Computed values

Crystal, Symmetry, Case, Method, Remark, Result
β-gallium(III) oxide, "C2/m, No. 12", "(Zr_Ga–Ca_Ga) defect complex, S = 1/2 center of charge +1 and roughly C1 symmetry, on one Ga site coordinated by 6 O at 2.00 Å on average and another by 6 O at 2.00 Å on average", DD-PBE0 on HSE06 geometries, -, combined contribution of all calcium atoms to the net spin magnetisation 0.00 electrons; combined contribution of all gallium atoms to the net spin magnetisation -0.01 electrons; combined contribution of all oxygen atoms to the net spin magnetisation 1.02 electrons; combined contribution of all zirconium atoms to the net spin magnetisation 0.00 electrons
"lithium and tantalum co-doped zinc blende AlN, 16.7 at.% Li and 16.7 at.% Ta on the cation sublattice", -, "zero pressure, one Al32Li8Ta8N48 SQS", DFT-PBEsol, not checked against measurements, relative energy (wurtzite phase = 0) 47.1 meV per formula unit
"Si–O scission (cluster: Si(CH3)(OH)2-OSiH3, model for: low-k SiCOH, etchant: aq. F⁻)", -, "6 additional explicit water molecules, 1 M etchant, associative mechanism", ωB97M-V/SMD//B3LYP-D4, this method missed its lab check, "E_el(reactant complex) − E_el(separated reactants) -65.4 kJ mol⁻¹; ΔE‡_el (separated reactants → TS1, Si-F bond formation) -26.9 kJ mol⁻¹; electronic energy of the adduct intermediate relative to the separated reactants -39.1 kJ mol⁻¹; ΔE_elec of the Si–O bond-breaking transition state TS2 vs. separated reactants -13.7 kJ mol⁻¹; electronic energy change from the isolated reactants to the product complex -37.9 kJ mol⁻¹"
m-zirconium dioxide, -, "(Si_Zr–Nb_Zr) defect complex, charge -1, spin 1, about C1 symmetry, nucleus: Nb with 7 O at 2.15 to 2.30 Å, part of the defect and with the most spin", r²SCAN on HSE06 geometries, "transition-metal guests' couplings missed their lab check; much of the isotropic part may be the PAW potential's error; the PAW potential put a test molecule's isotropic part far off; the orbital term is left out, and may be large; in a test radical the isotropic part was over 25% off the all-electron value", A_iso(⁹³Nb) -259 MHz
a single Al adatom at a close-packed step of V(110), -, -, r²SCAN+rVV10, this method missed its lab check on barriers, "hopping activation energy along the base of the step 0.257 eV; additional step-edge barrier for hopping down, taken as descent saddle energy minus terrace saddle energy 1.070 eV; ESB for descent by exchange (descent transition state relative to terrace transition state) 0.191 eV"
CaMgSi2O6 with an amorphous structure, -, "reaction Si-O + HF → Si-F + H-O of one molecule with one Si-O bond, reaction at Si in 4-fold O coordination, cleaving a representative 1.67 Å bond to O that is linked to 2 Si and 1 Ca at 88° and 111° to the cleaved bond", rev-vdW-DF2 on r²SCAN+rVV10 geometries, the same calculation in r2SCAN+rVV10 missed its lab check on reaction energies; a learned potential made the glass; other bonds change too; the search is unsure in glasses with a metal, ΔE_r with respect to the isolated gas molecule and the empty glass host (exothermic if < 0) -0.13 eV
tetragonal STO, "I4/mcm, No. 140", "Re_Ti defect, net spin moment: 1 μB for charge +2, 2 μB for charge +1", HISS, "depends on the cell's size; may include a distortion of the host itself; from an extrapolated curve; such barriers missed their lab check, and real ones can be far lower", "classical e⁻ capture barrier (CCD curve crossing, q_initial = +2) 0.04 eV; classical hole trapping barrier from configuration-coordinate potential energy curves, defect charge +1 before capture 0.59 eV"
amorphous indium-gallium oxide (1:5 In:Ga), -, "O atom (bonded to 1 In and 2 Ga at 1.84 to 2.13 Å), pristine structure from quench run 6", DFT-r2SCAN, such values missed their lab check; a learned potential made the glass, ¹⁷O NMR quadrupolar coupling parameter C_Q 5.45 MHz; electric-field-gradient (EFG) asymmetry η 0.29
Mo interstitial in a-HfAl2O5, -, "q = +5, midgap Fermi level, mean over the most stable site in each supercell", DFT-r2SCAN, not checked against measurements; a learned potential made the glass, formation energy with μ_Mo set to the energy of an isolated Mo atom -2.44 eV
Si (Fd-3m) with Mn on 1.56% of the Si sites (7.7×10²⁰ cm⁻³), -, "periodic array of neutral dopants, at the undoped r2SCAN lattice, site symmetry -43m, no spin-orbit coupling", HSE06 on r²SCAN geometries, not checked against measurements; the valence band edge is ill-defined, "calculated mean energy of the second-lowest majority-spin impurity band in the gap above the valence band edge 0.70 eV; calculated bottom of the second majority-spin impurity band from the bottom of the gap, above the valence-band edge 0.50 eV; calculated second-lowest majority-spin in-gap impurity band, top above E_VBM 0.88 eV; fractional occupancy of the second-lowest impurity band in the band gap, majority spin 0.0 %; localisation on Mn of the next-to-lowest majority-spin impurity band in the gap 21 %; site-projected weight on the neighbors of Mn (second in-gap impurity band from the bottom, majority spin) 30 %"
amorphous In-Zn oxide (In:Zn = 1:2), -, "Zn atom (bonded to 4 O; 3.41 Å from the defect) at interstitial H (charge -1; as H on metal; nearest metals Zn at 1.9 Å, In at 1.9 Å, Zn at 1.9 Å, Zn at 3.2 Å and Zn at 3.2 Å)", DFT-r2SCAN, "such values missed their lab check; a learned potential made the glass; usually not the lowest form at this charge; includes a lasting rearrangement of the glass; the sign means little, as η is near 1", ⁶⁷Zn quadrupole coupling constant (C_Q) 15.9 MHz; electric-field-gradient (EFG) asymmetry η 0.98
ZB gallium(III) arsenide, -, "(Li_i–Cu_Ga) defect complex, most stable configuration of each charge state", DFT-HSE06, -, "thermodynamic transition level ε(0/-1) relative to the valence band maximum at a hydrostatic volumetric strain of -1.5% 0.139 eV; thermodynamic transition level ε(0/-1) relative to the valence band maximum at a hydrostatic volumetric strain of +1.5% 0.138 eV; (0/-1) transition level above the valence band maximum under -2% biaxial (001) in-plane strain, for the lowest-energy orientation 0.120 eV; (0/-1) transition level above the valence band maximum under +2% biaxial (001) in-plane strain, for the lowest-energy orientation 0.083 eV; (0/-1) charge transition level above the VBM at -1% strain under uniaxial stress along [110], most favorable defect orientation 0.121 eV; (0/-1) charge transition level above the VBM at +1% strain under uniaxial stress along [110], most favorable defect orientation 0.125 eV"
amorphous In-Ga-Zn oxide (In:Ga:Zn = 1:4:1), -, "O atom (bonded to 2 In and 1 Ga; 3.26 Å from the defect) at interstitial H (charge +1; as a hydroxyl; nearest metals Ga at 2.4 Å, Ga at 2.4 Å, Ga at 2.8 Å, Zn at 3.0 Å and Ga at 3.1 Å)", LAK on r²SCAN geometries, such values missed their lab check; a learned potential made the glass, ¹⁷O NMR quadrupolar coupling parameter C_Q 6.07 MHz
baddeleyite-type hafnia, -, "(V_O–W_Hf) defect complex, charge +2, spin 1, on the O site with 3 Hf at a mean 2.08 Å, about C1 symmetry, nucleus: O with 1 W at 2.00 Å and 2 Hf at 2.12 to 2.14 Å, 2.0 Å from the atom with the most spin", DD-PBE0 on HSE06 geometries, -, ¹⁷O hyperfine coupling (A_xx + A_yy + A_zz)/3 -0.09 MHz; A_dip(¹⁷O) (A∥ = A_iso + 2A_dip) -3.66 MHz; site spin magnetisation (Voronoi-cell integration) 0.101 electrons
CdF2(111) surface, -, "reaction Cd* + F* + HBr(g) → CdBr* + HF(g) at a top Cd atom (originally bonded to 7 F), 1.50 nm² supercell", RPBE//r²SCAN+rVV10, not checked against measurements, reaction energy of ligand uptake -0.73 eV
non-crystalline In–Ga–Zn oxide with [In]:[Ga]:[Zn] = 2:1:3, -, "H atom (neighbours Ga at 1.55 Å (which has 3 O), Zn at 1.98 Å (4 O); nearest O at 2.41 and 2.62 Å) at an O vacancy with one H 2.1 Å away (charge 0; as H on metal; the missing O was bonded to 2 In, 1 Ga and 1 Zn; the metals nearest to the vacant site are In at 1.7 Å, In at 1.8 Å, Ga at 2.5 Å, Zn at 2.6 Å and Zn at 3.2 Å)", HSE06 on r²SCAN geometries, not checked against measurements; a learned potential made the glass; this form is never the stable one in HSE06, isotropic part of the ¹H hyperfine tensor 33.9 MHz; weakest principal hyperfine coupling to the hydrogen-1 nucleus 31.3 MHz; principal value of A(¹H) with the second-largest magnitude 32.0 MHz; ¹H HFCC (largest-magnitude principal component) 38.3 MHz
amorphous gallium-zinc oxide (2:1 Ga:Zn), -, "Zn atom (bonded to 4 O; 3.74 Å from the defect) at an O vacancy (charge +2; the missing O was bonded to 3 Ga; nearest metals Ga at 1.7 Å, Ga at 1.9 Å, Ga at 2.5 Å, Ga at 3.3 Å and Zn at 3.3 Å)", DFT-r2SCAN, "not checked against measurements; a learned potential made the glass; includes a lasting rearrangement of the glass; without the cell's charged background, about 0.2 eV higher per unit of positive charge; with the core hole its sign may differ", initial-state contribution to the Zn 1s binding energy shift from the average over Zn atoms in the defect-free film 0.61 eV; initial-state Zn 1s core-level binding energy shift relative to the same atom in the defect-free structure 0.22 eV
dissociation step *Ir(C2H5)(CO)3 → *Ir(CO)3 + *C2H5 on the (111) facet of Ir, -, -, r²SCAN+rVV10//rev-vdW-DF2, the same calculation in rev-vdW-DF2 missed its lab check; a ligand is bound by another atom than usual, "forward barrier E_a,fwd, referenced to the adsorbed reactant 1.10 eV"
pristine Al(111), -, "C atom (in C5H5Co; bonded to H, 2 C and Co; one of 5 alike) of the adsorbed product of the step CoCp2 → Co(C5H5)* + C5H5*, surface coverage 0.91 nm⁻²", r²SCAN ΔSCF on r²SCAN+rVV10 geometries, "its lab check passed, but had no case like this; the product may have lower forms", "C 1s BE (vs. E_F, one-point calibration to experiment) 284.72 eV"
neutral aqueous hydrolysis of SiH(GeH3)2–OH (a cluster mimicking SiGe) at the Si–O bond, -, "associative route in pure H₂O, 3 explicit waters in addition to the reactants", LC-ωPBE-D3(BJ)/SMD//B3LYP-D4, this method missed its lab check; the change with temperature is unreliable, log10 of the pseudo-first-order Eyring rate constant per bond in s⁻¹ at 80 °C in pure water -2.8; log10 of the pseudo-first-order Eyring rate constant per bond in s⁻¹ at 160 °C in pure water -1.4
GaN(0001) surface with 75% of the surface Ga sites terminated by OH and 25% by H2O, -, "band of the torsion of OH bonded to Ga (mixed with the Ga-O stretch of OH bonded to Ga; the highest in wavenumber of 4 such; one mode per cell), 1.0 nm² surface cell", r²SCAN+rVV10, the slab has an unscreened polarization field, ν̃_harm 641 cm⁻¹
a shorted capacitor of wurtzite Al0.67Sc0.33N (0001) on Mo(110) and under Ti-ended TiN(111), -, "8 cation planes thick, ordered alloy with zigzag chains of the rarer cation, bcc Mo and rock-salt TiN strained to fit the film, abrupt single-domain model, at the top electrode", PBEsol on r²SCAN+rVV10 geometries, the same calculation in r2SCAN+rVV10 missed its lab check; the top electrode is strained by up to 5.6%; includes any change in the interface's bonding, change in electron Schottky barrier height on polarization reversal (P away from minus toward the electrode) -0.99 eV
a bilayer of GaSe-type GaInTe2 (Te-Ga-In-Te from the bottom) on GaSe-type GaInTe2 (Te-In-Ga-Te from the bottom) sliding from AbbA BccB to AbbA CaaC stacking, -, "sites lettered from the bottom, anions in capitals", rev-vdW-DF2, not checked against measurements, a (constrained to the monolayer lattice constant a_ML) 4.205 Å; change in the electrostatic potential offset (upper vacuum plateau minus lower) 115.0 mV; 2D ferroelectric polarization (half the magnitude of the out-of-plane dipole change per area on switching) 0.509 pC/m; 2D stiffness coefficient C11 of a single layer 49.5 N/m; 2D stiffness coefficient C12 of a single layer 11.6 N/m
the aqueous cleavage of the Ge-O bond of Ge(GeH3)(OH)2-OGeH3 (a cluster model of germanium's native oxide) by F⁻, -, "3 further explicit waters, etchant at 1 mol/L, associative path", r²SCAN-D4/SMD//B3LYP-D4, this method missed its lab check, maximum Gibbs energy rise from the reactants or any minimum to a later transition state at 25 °C 63.1 kJ mol⁻¹; per-bond log10 TST rate (rate in s⁻¹) for 1 M etchant at T = 25 °C 1.7
anatase TiO2 (I41/amd) with Ta at 6.25% of the Ti positions and a dopant density of 1.8 × 10²¹ /cm³, -, "regularly spaced neutral dopants, constrained to the pristine r2SCAN cell, no SO coupling", HSE06 on r²SCAN geometries, not checked against measurements, Fermi level relative to the conduction band minimum of the undoped host at the same electron concentration with a jellium background 0.540 eV
amorphous gallium-zinc oxide (1:5 Ga:Zn), -, "O atom (bonded to 4 Zn; 2.46 Å from the defect) at an O vacancy holding one H (charge -1; as H on metal; the missing O was bonded to 1 Ga and 3 Zn; nearest metals Ga at 1.6 Å, Zn at 1.7 Å, Zn at 2.1 Å, Zn at 2.2 Å and Zn at 3.0 Å)", DFT-r2SCAN, "not checked against measurements; a learned potential made the glass; it may ionize in a larger cell; metals trap two of the electrons, and in HSE06 such forms are almost never as stable as charge +1; without the cell's charged background, about 0.2 eV higher per unit of positive charge; with the core hole its sign may differ", initial-state contribution to the O 1s binding energy shift from the average over O atoms in the defect-free film -0.33 eV; initial-state O 1s core-level binding energy shift relative to the same atom in the defect-free structure 0.06 eV
8-formula-unit CaTiO3 perovskite supercell with 4 Sr substituted for Ca and 4 Zr for Ti, -, "single SQS, zero stress, space group P1, pseudocubic axes with a ≤ b ≤ c", DFT-PBEsol, not checked against measurements, a 3.929 Å; b 3.959 Å; unit-cell dimension c 3.999 Å; formula unit volume V_fu 62.21 Å^3
the reaction AlCl* → Al* + Cl* on Al/Rh-terminated RhAl(110) precovered with 8.9 O per nm², -, 1.01 nm² cell, optB88-vdW//rev-vdW-DF2, "the same calculation in rev-vdW-DF2 missed its lab check on clean surfaces' barriers; the saddle has no imaginary mode on a rigid slab; the surface itself rearranges; the layer rearranges into a higher form than its reference, and a lower one may exist; may include a further rebuilding of the surface; any barrier to entering the layer is left out", E_TS relative to the gas-phase reactant -2.93 eV
"[001]-axis Σ17 (530) STGB in Ge (A4, diamond structure)", -, -, DFT-HSE06, not checked against measurements, interfacial work of separation 1.85 J m-2
non-crystalline In–Ga–Zn oxide with [In]:[Ga]:[Zn] = 3:2:1, -, "O atom (bonded to 4 In at 2.16 to 2.25 Å), pristine structure from quench run 4", DFT-r2SCAN, such values missed their lab check; a learned potential made the glass, ¹⁷O NMR quadrupolar coupling parameter C_Q 3.16 MHz; electric-field-gradient (EFG) asymmetry η 0.63
otherwise H-covered 3C-SiC(001)-2×1, -, "reaction SiH2Cl* + H* → SiH2* + HCl(g) (elimination from an adsorbed fragment; the group's Cl leaves with the other site's H, and its Si atom bonds to that site) at the two atoms of one dimer (Si-SiH2Cl and Si-H), 1.52 nm² cell", r²SCAN+rVV10, other bonds change too, ZPE correction to E_a -0.16 eV; zero-point energy correction to the reaction energy to the separated products -0.12 eV
oxygen vacancy (V_O) in the vicinity of the Al2SiO5/GaN(0001) interface, -, "1.1 Å on the Al2SiO5 side of interface 2 (N-face GaN(000-1)/a-Al2SiO5), 2 Al + 1 Si coordinated site", DFT-r2SCAN, one site in one model; shallow levels aren't counted; a lower structure may be missing, "q(E_F = E_VBM), GaN 2 e; most stable defect charge when the Fermi energy is at the bottom of the GaN conduction band 0.00 e"